{"formula": "Y3Pd4In7", "sg": "C2/m", "xc": "r²SCAN", "absorptive part of the interband relative permittivity at 0.5 eV": 81, "absorptive part of the interband relative permittivity at 0.75 eV": 66, "absorptive part of the interband relative permittivity at 1 eV": 45, "absorptive part of the interband relative permittivity at 1.25 eV": 34, "absorptive part of the interband relative permittivity at 1.5 eV": 28, "absorptive part of the interband relative permittivity at 2 eV": 17}